crystal	system	functional	remark	result
Hf(OEt)4 adsorbed on Si(100)-(2×1), with one H on each dimer atom	coverage 0.42 per nm², intact	r²SCAN+rVV10	-	minimum non-bonding separation of adsorbate Hf from surface H 2.96 Å; largest change in Hf-O bond length on adsorption 0.036 Å; largest change in C-O bond length on adsorption 0.012 Å
Hf(NEtMe)4 adsorbed on Si0.5Ge0.5(100)-(2×1), with one H on each dimer atom	0.41 intact molecules per nm²	r²SCAN+rVV10	one random arrangement of the alloy	minimum non-bonding separation of adsorbate Hf from surface H 3.38 Å
Hf(OEt)4 adsorbed on Ru(0001), with a full layer of H in fcc hollows	coverage 0.63 per nm², intact	r²SCAN+rVV10	at best metastable, as a reacted form is lower in r2SCAN+rVV10	minimum non-bonding separation of adsorbate Hf from surface H 2.96 Å; largest change in Hf-O bond length on adsorption 0.026 Å